YLuK$_{2}$F$_{8}$ (space group P4/mmm, no. 123)
functional: HSE06
theoretical band gap: 8.60 eV